First-principles data

PBE+D3(BJ) run on Sr3CaSi8 (space group C222) (remark: doubtful: it includes the strain energy of another functional's geometry) finished: energy of mixing from SrSi2 and CaSi2 in the I41/amd structure = 4.882 meV/atom